Simulation summary

Crystal & Symmetry & Case & Method & Remark & γ_surf [J/m²] & observed \\
\hline
Y6Fe2Ga(0 1 0) & Immm & - & r²SCAN & - & 1.2 & - \\
CuNiO3 & R-3 & (0001) surface & r²SCAN & - & 0.8 & - \\
BaFe2N2(0 0 1) & Ibam & - & r²SCAN & may be polar & 1.0 & - \\
TiO2 & I-42d & (101) surface & r²SCAN & - & 1.0 & TiO2 (rutile, P42/mnm): mean surface energy = 2.2 J/m² (calorimetry) \\
Cs3SbTe4(4 1 1) & I-43m & - & r2SCAN+rVV10 & may be polar & 0.3 & - \\
CuPt-ordered In2SbAs & R3m & (10-11) surface & r2SCAN+rVV10 & - & 0.7 & - \\
AgCuZnGeTe4(2 1 1) & I-4 & - & r2SCAN+rVV10 & - & 0.5 & - \\
LaMoN3(1 0 2) & P4mm & - & r²SCAN & - & 1.2 & - \\
silver iodide (AgI) & Fm-3m & (3 1 1) face & r²SCAN & perhaps lowered by a distortion & 0.1 & - \\
CoTiN2(01-11) & P3m1 & - & r²SCAN & - & 1.2 & - \\
KTiS2(10-14) & R-3m & - & r²SCAN & - & 0.2 & - \\
ZrMn2Ru3(10-12) & P-3m1 & - & r²SCAN & - & 2.1 & - \\
ordered FeGa0.5Al0.5(0 1 1) & Pmmm & - & r²SCAN & - & 1.5 & - \\
V5GaSb2(1 0 0) & I4/mcm & - & r²SCAN & - & 1.4 & - \\
potassium auride (KAu) & Fm-3m & (3 1 1) face & r²SCAN & - & 0.3 & - \\
bismuth indate (BiInO3) & Pbam & (0 1 0) face & r²SCAN & - & 0.9 & - \\
Nb2VMn3 & R-3m & (10-14) surface & r²SCAN & - & 2.5 & - \\
ordered Cs0.25Na1.75S5(1 0 1) & Pm & - & r²SCAN & - & 0.2 & - \\
ReMn2GeC(1 1 0) & P4/mmm & - & r²SCAN & perhaps lowered by a distortion & 1.4 & - \\
Sc2Zr2O7(0 1 1) & Amm2 & - & r²SCAN & - & 0.9 & - \\
Mn3B4(1 1 2) & Immm & - & r²SCAN & - & 2.2 & - \\
Zn2SnSb2(0 1 0) & Cmcm & - & r2SCAN+rVV10 & - & 0.6 & - \\
Cs2Se2O7(1 -1 1) & P1 & - & r²SCAN & - & 0.1 & - \\
Cr3S4-type tricobalt tetraselenide(2 0 -1) & - & - & r²SCAN & - & 0.4 & - \\
Na4Ba8IBr3O24 & Pm-3m & (100) surface & r²SCAN & - & 0.8 & - \\
Mo2MnB2 & P4/mbm & (201) surface & r2SCAN+rVV10 & - & 3.4 & - \\
Li15Mn4O(PO4)3P4(0 0 1) & P-42m & - & r²SCAN & - & 0.8 & - \\
As4Te4(1 1 -1) & P2_1/c & - & r2SCAN+rVV10 & - & 0.2 & - \\
Co2Be(2 1 0) & Pnma & - & r²SCAN & - & 2.3 & - \\
YSbSe(1 1 2) & P4/nmm & - & r2SCAN+D4 & - & 0.7 & - \\
Fr2Nd2MgCdPo6(0 2 1) & P2_1/m & - & r2SCAN+rVV10 & - & 0.4 & - \\
Tl2In2Se3(1 1 -2) & P2_1/c & - & r2SCAN+rVV10 & - & 0.5 & - \\